Calculated properties

At the HSE06 hybrid DFT level, an O atom (bonded to 2 Hf at 2.10 to 2.27 Å and 2 Zr at 2.13 to 2.26 Å; 5.4 Å into the orthorhombic Hf0.5Zr0.5O2 from the interface) in a stack of amorphous Al<sub>2</sub>O<sub>3</sub> with an orthorhombic Hf<sub>0.5</sub>Zr<sub>0.5</sub>O<sub>2</sub>(100) overlayer (remark: one small model of the interface; the alloy is an ordered stand-in) shows a net charge on O from ground-state IAO population analysis of -0.79 e.
According to HSE06 hybrid DFT, an O atom (bonded to 2 Si at 1.60 Å with an angle of 152°; 3.9 Å from the defect's centre; 2.6 Å into the amorphous SiO2 from the interface) at an O vacancy (charge 0; 3.9 Å into the amorphous SiO2 from the interface) in a stack of Si(001) with an overlayer of SiO<sub>2</sub> (remark: one small model of the interface) has a net charge on O from ground-state IAO population analysis of -0.93 e.
According to HSE06 hybrid DFT, an O atom (bonded to 1 Si at 1.59 Å and 1 In at 2.00 Å with an angle of 144°; 2.6 Å from the defect's centre; 1.1 Å into the amorphous SiO2 from the interface) at an O vacancy (charge +2; 1.3 Å into the amorphous InGaZnO4 from the interface) in a stack of amorphous InGaZnO<sub>4</sub> with an amorphous SiO<sub>2</sub> overlayer (remark: one small model of the interface; includes a wider rearrangement of the stack; atoms move off their sites) has a net charge on O from ground-state IAO population analysis of -0.90 e.
At the HSE06 hybrid DFT level, an O atom (bonded to 2 Si at 1.60 to 1.61 Å with an angle of 140°; 5.9 Å into the amorphous SiO2 from the interface) in a stack of SiO<sub>2</sub>/GaN(1-100) (remark: one small model of the interface) shows a net charge on O from ground-state IAO population analysis of -0.93 e.
According to HSE06 hybrid DFT, an O atom (bonded to 2 Si at 1.60 to 1.64 Å with an angle of 150°; 3.0 Å from the defect's centre; 4.2 Å into the amorphous SiO2 from the interface) at interstitial H (charge -1; 4.5 Å into the amorphous SiO2 from the interface) in a stack of SiO<sub>2</sub> on strained Si<sub>0.5</sub>Ge<sub>0.5</sub>(001) lattice-matched in plane to Si (remark: one small model of the interface; the alloy is an ordered stand-in) has a net charge on O from ground-state IAO population analysis of -0.93 e.
At the HSE06 hybrid DFT level, an O atom (bonded to 3 Hf at 2.13 to 2.40 Å and 1 In at 2.19 Å; 1.6 Å into the amorphous HfO2 from the interface) in a stack of HfO<sub>2</sub>/In-terminated InAs(001) (remark: one small model of the interface) shows a net charge on O from ground-state IAO population analysis of -0.81 e.
According to HSE06 hybrid DFT, an O atom (bonded to 1 H at 0.99 Å, 1 Ga at 2.08 Å, 1 In at 2.27 Å and 1 Hf at 2.33 Å; bonded to the added H; 2.0 Å into the amorphous In3GaZn2O8 from the interface) at N on O's site with added H (charge +3; spin moment 1 μB; 1.8 Å into the amorphous In3GaZn2O8 from the interface) in a stack of amorphous HfO2 on amorphous In3GaZn2O8 (remark: one small model of the interface; includes a wider rearrangement of the stack; atoms move off their sites; a lower structure may be missing) has a net charge on O from ground-state IAO population analysis of -0.74 e.
At the HSE06 hybrid DFT level, an O atom (bonded to 1 Si at 1.69 Å, 1 Zr at 2.09 Å and 1 Hf at 2.10 Å; 0.1 Å into the orthorhombic Hf0.5Zr0.5O2 from the interface) in a stack of amorphous SiO<sub>2</sub> with an orthorhombic Hf<sub>0.5</sub>Zr<sub>0.5</sub>O<sub>2</sub>(100) overlayer (remark: one small model of the interface; the alloy is an ordered stand-in) shows a net charge on O from ground-state IAO population analysis of -0.82 e.
At the HSE06 hybrid DFT level, an O atom (bonded to 3 Hf at 2.08 to 2.13 Å; 6.5 Å into the amorphous HfO2 from the interface) in a stack of Si(001) with an overlayer of HfO<sub>2</sub> (remark: one small model of the interface) shows a net charge on O from ground-state IAO population analysis of -0.80 e.
According to HSE06 hybrid DFT, an O atom (bonded to 1 Si at 1.73 Å and 2 Al at 1.83 to 1.85 Å; 4.2 Å from the defect's centre; 1.3 Å into the amorphous Al2O3 from the interface) at an O vacancy with added H (charge -1; 1.2 Å into the amorphous Al2O3 from the interface) in a stack of amorphous SiO<sub>2</sub> with an amorphous Al<sub>2</sub>O<sub>3</sub> overlayer (remark: one small model of the interface; atoms move off their sites) has a net charge on O from ground-state IAO population analysis of -0.88 e.
At the HSE06 hybrid DFT level, an O atom (bonded to 2 Ge at 1.74 to 1.79 Å with an angle of 132°; 0.1 Å into the amorphous GeO2 from the interface) in a stack of Ge(110) with an overlayer of GeO<sub>2</sub> (remark: one small model of the interface) shows a net charge on O from ground-state IAO population analysis of -0.83 e.
At the HSE06 hybrid DFT level, an O atom (bonded to 2 Si at 1.72 to 1.73 Å and 1 Al at 1.97 Å; 0.2 Å into the amorphous Al2O3 from the interface) in a stack of Al2O3 on Si(001) (remark: one small model of the interface) shows a net charge on O from ground-state IAO population analysis of -0.85 e.
At the HSE06 hybrid DFT level, an O atom (bonded to 2 Al at 1.87 to 1.94 Å, 1 Zn at 2.04 Å and 1 In at 2.35 Å; 0.2 Å into the amorphous In3GaZn2O8 from the interface) in a stack of amorphous In<sub>3</sub>GaZn<sub>2</sub>O<sub>8</sub> with an amorphous Al<sub>2</sub>O<sub>3</sub> overlayer (remark: one small model of the interface) shows a net charge on O from ground-state IAO population analysis of -0.95 e.
According to HSE06 hybrid DFT, an O atom (bonded to 1 Si at 1.64 Å and 2 Hf at 2.15 to 2.19 Å; 2.4 Å from the defect's centre; 0.2 Å into the amorphous SiO2 from the interface) at an O vacancy (charge -1; spin moment 1 μB; 0.5 Å into the monoclinic HfO2 from the interface) in a stack of monoclinic HfO2(001) on amorphous SiO2 (remark: one small model of the interface) has a net charge on O from ground-state IAO population analysis of -0.85 e.
According to HSE06 hybrid DFT, an O atom (bonded to 4 Al at 1.82 to 1.96 Å; 2.7 Å into the amorphous Al2O3 from the interface) in a stack of Ge(001) with an overlayer of Al<sub>2</sub>O<sub>3</sub> (remark: one small model of the interface) has a net charge on O from ground-state IAO population analysis of -0.87 e.
At the HSE06 hybrid DFT level, an O atom (bonded to 3 In at 2.05 to 2.12 Å; 4.1 Å into the amorphous In2O3 from the interface) in a stack of amorphous HfO2 on amorphous In2O3 (remark: one small model of the interface) shows a net charge on O from ground-state IAO population analysis of -0.85 e.